r²SCAN predicts that monoclinic Hf4In5V2 [No. 10] has a mean Bader charge (Hf) of 0.95 e, a mean Bader charge (V) of -0.40 e and a mean Bader charge (In) of -0.59 e.
r²SCAN predicts that HfV6Ge6 [P6/mmm] has a mean Bader charge (Hf) of 1.54 e, a mean Bader charge (V) of 0.68 e and a mean Bader charge (Ge) of -0.94 e.
r²SCAN gives monoclinic Ta5W11 [No. 6] a mean Bader charge (Ta) of 0.60 e and a mean Bader charge (W) of -0.27 e.
r²SCAN predicts that monoclinic Ni4SbZn [No. 12] has a mean Bader charge (Ni) of -0.13 e, a mean Bader charge (Zn) of 0.31 e and a mean Bader charge (Sb) of 0.23 e.
r2SCAN+rVV10 gives tetragonal Cs5InP4Se12 [No. 84] a mean Bader charge (Cs) of 0.81 e, a mean Bader charge (In) of 1.22 e, a mean Bader charge (P) of 0.44 e and a mean Bader charge (Se) of -0.59 e.
r2SCAN+rVV10 gives monoclinic C5H12F5N2P [No. 9] a mean Bader charge (C) of 0.42 e, a mean Bader charge (H) of 0.07 e, a mean Bader charge (P) of 3.77 e, a mean Bader charge (N) of -1.26 e and a mean Bader charge (F) of -0.83 e.
r²SCAN predicts that KGa(CO3)2 [R-3] has a mean Bader charge (K) of 0.89 e, a mean Bader charge (Ga) of 2.11 e, a mean Bader charge (C) of 2.39 e and a mean Bader charge (O) of -1.30 e.
r²SCAN predicts that Sr2Ca2Zn3Si5 [P-6m2] has a mean Bader charge (Sr) of 1.36 e, a mean Bader charge (Ca) of 1.42 e, a mean Bader charge (Zn) of -0.26 e and a mean Bader charge (Si) of -0.96 e.
r2SCAN+U predicts that orthorhombic O9RbU3 [No. 65] has a mean Bader charge (Rb) of 0.93 e, a mean Bader charge (U) of 3.03 e and a mean Bader charge (O) of -1.11 e.
r2SCAN+rVV10 gives stibioclaudetite (SbAsO3) [P21/c] a mean Bader charge (Sb) of 1.99 e, a mean Bader charge (As) of 1.79 e and a mean Bader charge (O) of -1.26 e.
r2SCAN+rVV10 predicts that orthorhombic Ra3Se7Th [No. 44] has a mean Bader charge (Ra) of 1.48 e, a mean Bader charge (Th) of 2.24 e and a mean Bader charge (Se) of -0.95 e.
r²SCAN predicts that orthorhombic MgRhSr [No. 62] has a mean Bader charge (Sr) of 1.23 e, a mean Bader charge (Mg) of 1.33 e and a mean Bader charge (Rh) of -2.55 e.
r²SCAN gives orthorhombic AuSn2Sr [No. 63] a mean Bader charge (Sr) of 1.43 e, a mean Bader charge (Au) of -1.15 e and a mean Bader charge (Sn) of -0.14 e.
r2SCAN+rVV10 predicts that tetragonal BaGaLiSb2 [No. 119] has a mean Bader charge (Li) of 0.86 e, a mean Bader charge (Ba) of 1.34 e, a mean Bader charge (Ga) of 0.19 e and a mean Bader charge (Sb) of -1.20 e.
r²SCAN gives La2Pt6SnSi [Pmmn] a mean Bader charge (La) of 1.76 e, a mean Bader charge (Pt) of -0.90 e, a mean Bader charge (Sn) of 0.56 e and a mean Bader charge (Si) of 1.34 e.
r2SCAN+U+rVV10 gives VMoO5 [Cm] a mean Bader charge (V) of 2.29 e, a mean Bader charge (Mo) of 2.72 e and a mean Bader charge (O) of -1.00 e.
r²SCAN predicts that Li2UHf2Se6 [C2/m] has a mean Bader charge (Li) of 0.91 e, a mean Bader charge (U) of 1.80 e, a mean Bader charge (Hf) of 1.98 e and a mean Bader charge (Se) of -1.26 e.
r2SCAN+rVV10 gives rhombohedral AsI6K2Li [No. 148] a mean Bader charge (K) of 0.86 e, a mean Bader charge (Li) of 0.91 e, a mean Bader charge (As) of 0.69 e and a mean Bader charge (I) of -0.55 e.
r²SCAN gives triclinic Ag6Al2Mg3 [No. 2] a mean Bader charge (Mg) of 1.54 e, a mean Bader charge (Ag) of -0.94 e and a mean Bader charge (Al) of 0.51 e.
r²SCAN predicts that rhombohedral Co2FeY [No. 166] has a mean Bader charge (Y) of 1.53 e, a mean Bader charge (Fe) of -0.21 e and a mean Bader charge (Co) of -0.66 e.
r²SCAN gives rhombohedral AgGa2RhSc4 [No. 166] a mean Bader charge (Sc) of 1.51 e, a mean Bader charge (Rh) of -2.02 e, a mean Bader charge (Ag) of -1.32 e and a mean Bader charge (Ga) of -1.35 e.
r2SCAN+rVV10 predicts that C24H20BCs [I-42m] has a mean Bader charge (Cs) of 0.83 e, a mean Bader charge (B) of 1.98 e, a mean Bader charge (C) of -0.15 e and a mean Bader charge (H) of 0.04 e.
r²SCAN gives L12 Al3U a mean Bader charge (U) of 0.60 e and a mean Bader charge (Al) of -0.20 e.
r²SCAN gives orthorhombic Al5La2Rh3 [No. 72] a mean Bader charge (La) of 1.43 e, a mean Bader charge (Rh) of -2.74 e and a mean Bader charge (Al) of 1.07 e.
r²SCAN predicts that U6Fe16Si7 [Fm-3m] has a mean Bader charge (U) of 1.01 e, a mean Bader charge (Fe) of -0.11 e and a mean Bader charge (Si) of -0.60 e.
r2SCAN+rVV10 predicts that CsAgBiBr5 [C2/c] has a mean Bader charge (Cs) of 0.86 e, a mean Bader charge (Ag) of 0.50 e, a mean Bader charge (Bi) of 1.53 e and a mean Bader charge (Br) of -0.58 e.
r2SCAN+U predicts that KVOF3 [C2/m] has a mean Bader charge (K) of 0.91 e, a mean Bader charge (V) of 2.23 e, a mean Bader charge (O) of -0.87 e and a mean Bader charge (F) of -0.76 e.
r2SCAN+rVV10 predicts that orthorhombic AlBa2Te5Y [No. 36] has a mean Bader charge (Ba) of 1.41 e, a mean Bader charge (Y) of 1.86 e, a mean Bader charge (Al) of 1.94 e and a mean Bader charge (Te) of -1.33 e.
r²SCAN gives monoclinic Au6MnZr [No. 12] a mean Bader charge (Zr) of 1.88 e, a mean Bader charge (Mn) of 1.07 e and a mean Bader charge (Au) of -0.49 e.
r²SCAN predicts that tetragonal BaCuPdSn2 [No. 119] has a mean Bader charge (Ba) of 1.28 e, a mean Bader charge (Pd) of -0.76 e, a mean Bader charge (Cu) of -0.26 e and a mean Bader charge (Sn) of -0.13 e.
r²SCAN gives tetragonal AlHf2Ir2Ni2Zn [No. 115] a mean Bader charge (Hf) of 1.71 e, a mean Bader charge (Ni) of -0.54 e, a mean Bader charge (Ir) of -2.22 e, a mean Bader charge (Zn) of 0.28 e and a mean Bader charge (Al) of 1.82 e.
r²SCAN gives monoclinic F6IrNa3 [No. 14] a mean Bader charge (Na) of 0.91 e, a mean Bader charge (Ir) of 1.70 e and a mean Bader charge (F) of -0.74 e.